Calculated properties

Within PBEsol, the (100) surface of Pd2AuAg2In2 [C2/m] (4.6 Å film) is found to have a surface energy of 1.08 J/m2.

Within HSE06, a neutral W vacancy (next to 6 Te) in W2STe3 [Pmn21] (24-atom supercell) is found to have a calculated gap between filled and empty levels of 0.000 eV.

The (110) surface of Au5Cu2 [C2/c] (8.9 Å film) was studied in HSE06 (remark: doubtful), where its density of states within about 0.2 eV of the Fermi level equals 0.205 states/eV per atom.

Within LDA, Bi substituting for Sc in BaScO3 [Pm-3m] (1 in 8) is found to have a density of states within about 0.4 eV of the Fermi level of 0.852 states/eV per atom.

Within HSE03, La3FeC3 [Cmcm] is found to have a density of states within about 0.4 eV of the Fermi level of 0.354 states/eV per atom, a spin polarisation near the Fermi level of 9.83 % and a largest spin moment on one atom of 1.739 μB.

A neutral La vacancy (next to 3 As, 1 Bi and 2 Sb) in La4As2SbBi [P2/m] (32-atom cell, from the pure elements) was studied in MACE-MPA-0 (machine-learned potential), where its defect formation energy equals 4.92 eV.

Within r2SCAN, a neutral H interstitial defect in IrPt3 [Pm-3m] (Ir-rich environment, 32 atoms per supercell) is found to have a defect formation energy of 0.72 eV.

An isolated sheet of GaAlSeS [P3m1] (layer count 1) was studied in r2SCAN (remark: doubtful), where its electron affinity equals 3.31 eV.

Within rVV10, a sheet of CuC3NH4I [P-1] (2 layers) is found to have an electron affinity of 3.66 eV.

V2Pd [P4/nmm] was studied in r2SCAN, where its volume equals 13.8 Å³/atom.

Within TASK, a Mo-for-Mg substitution in post-perovskite MgGeO3 (1 of 6 replaced) is found to have a net spin moment of the cell of 2.042 μB and a largest spin moment on one atom of 1.882 μB.

Within LDA, U2RuGa8 [P4/mmm] (remark: not the ground state) is found to have a density of states within about 0.4 eV of the Fermi level of 1.195 states/eV per atom and a largest spin moment on one atom of 0.001 μB.

Within PBEsol, Ir2CoNi [I4/mmm] is found to have a lattice constant a of 3.708 Å and a lattice constant c of 7.113 Å.

Within PBEsol, a Lu-for-Ca substitution (site 2 of 2) in two-layer pseudowollastonite (CaSiO3) (1 of 6 replaced) is found to have a substitution energy of 1.77 eV.

Within r2SCAN, a neutral Au-on-Sc antisite (14-fold site) in Sc4AuAg2In [R-3m] (32-atom cell) is found to have a mean outward shift of the defect site's first shell of neighbours of -0.011 Å and a largest shift of a host atom of 0.315 Å.

A neutral Ni self-interstitial in La2Ni3Zn5 [P-4m2] (30-atom supercell) was studied in AM05, where its density of states within about 0.4 eV of the Fermi level equals 0.659 states/eV per atom.

Within MACE-MPA-0+D3(BJ) (machine-learned potential), a Cl-for-Se substitution (site 2 of 2) in SeS [P212121] (1 of 16 replaced) is found to have a substitution energy of -0.18 eV.

A (11-20) slab of Ga4AlN2P3 [R3m] (3.6 Å thin film) was studied in optB88-vdW, where its electron affinity equals 3.60 eV.

Within PBEsol, a (110)-oriented slab of WIr (thickness ≈ 8 Å, indexed as {100} in the underlying cubic cell) is found to have a density of states within about 0.2 eV of the Fermi level of 0.924 states/eV per atom.

Within PBEsol+DMFT, KRuPb2O6 [P21/c] is found to have a calculated band gap of 0.00 eV.

Within r2SCAN, a (11-20) slab of CuSiAsS [R3m] (5.6 Å thin film) is found to have a work function of 5.37 eV.

Within r2SCAN, a Na-for-Si substitution in Co2AlSi2 [P-3m1] (dopant: Na, 25%) is found to have a density of states within about 0.4 eV of the Fermi level of 0.601 states/eV per atom.

A N-for-O substitution in Sr2ZrAlO6 [I4/mmm] (1 of 18 replaced) was studied in vdW-DF-cx, where its density of states within about 0.4 eV of the Fermi level equals 0.456 states/eV per atom.

An Y-for-La substitution in Mg2LaAg [F-43m] (1 of 8 replaced) was studied in PBEsol, where its substitution energy equals 0.06 eV.